## TiInO3 (space group R3c, no. 161)
GGA-PBE results
ρ: 5.813 g/cm^3
mean NN distance: 1.988 Å
length of lattice vector a: 5.523 Å
c-axis lattice parameter: 13.67 Å
average bond length from Ti to its 6 closest atoms: 2.026 Å
average bond length from In to its 6 closest atoms: 2.394 Å

## InGa5Te6 (space group Cm), sheet, 1 layer
rev-vdW-DF2 results
remark: doubtful: it includes the strain energy of another functional's geometry
ΔHf: -0.24 eV/atom

## (110)-oriented AlAs surface, 12.2 Å thick film
r2SCAN+rVV10 results
remark: doubtful: it includes the strain energy of another functional's geometry
E_surf: 0.98 J m-2

## (10-10)-oriented TiAl surface (space group P-3m1, no. 164), 10.2 Å thick film
GGA-PBE results
near-Fermi-level density of states (DOS, window half-width ≈ 0.2 eV): 1.007 states/eV per atom